DFT results

triclinic C14H12F2N2O3 in P-1 | r2SCAN+rVV10 | E_hull 252 meV per atom | E_coh per atom 5.08 eV per atom | density 1.55 g/cm³
Nb2B3 in Cmcm | DFT-r2SCAN | reflectance at 450 nm 51 % | reflectance at 550 nm 54 % | reflectance at 633 nm 56 % | reflectance at 650 nm 57 %
Ba2Sr3CaS6 in C2/m | r2SCAN+rVV10 | elastic constant C11 93.4 GPa | elastic constant C12 27.4 GPa | elastic constant C13 36.1 GPa | elastic constant C22 92.5 GPa | elastic constant C23 35.6 GPa | elastic constant C33 84.1 GPa
triclinic VO2F in P1 | DFT-r2SCAN | m*_DOS (electrons) 14 mₑ | Nc at 300 K 1.3e+21 cm^-3 | ΔE to next CB 0.21 eV | valence-band hole effective mass 5.1 mₑ | hole density-of-states effective mass 11 mₑ | NV (300 K) 8.5e+20 cm^-3
tetragonal MgTaPt6 in P4/mmm | DFT-r2SCAN | cell volume per atom 15.4 Å³/atom
monoclinic Sn(NH2)2F2 in C2/m | r2SCAN+rVV10 | average Bader volume per Sn atom 10.6 Å³ | average Bader volume per N atom 14.8 Å³ | average Bader volume per H atom 2.9 Å³ | average Bader volume per F atom 15.4 Å³
SnBi3 in R-3m | r2SCAN+rVV10 | N(EF) with SOC 0.47 per eV per atom
Cu11Al9 in P2/m | DFT-r2SCAN | Cu 3d partial density of states at the Fermi level per eV per Cu atom 0.068 | Al 3p partial density of states at the Fermi level per eV per Al atom 0.26